Simulation summary

initially bare Ge(100), with buckled dimers (p(2×2)), after adsorbing 3.1 HF per nm², 1.28 nm² cell by r²SCAN+rVV10 (remark: from a provisional projection) -> mean H-Ge ICOHP (added H bonded to 1 Ge) -6.15 eV, mean H-Ge bond order ICOBI (added H bonded to 1 Ge) 0.93
Si0.5Ge0.5(100)(2×1) with one H on each dimer atom and 3.3 HF per nm² adsorbed onto it, in-plane supercell area: 1.23 nm2 by r²SCAN+rVV10 (remark: a rebuilt layer, which a real surface needn't reach; from a provisional projection; one random arrangement of the alloy) -> mean H-Ge ICOHP (added H bonded to 1 Ge) -6.01 eV, mean H-Ge bond order ICOBI (added H bonded to 1 Ge) 0.94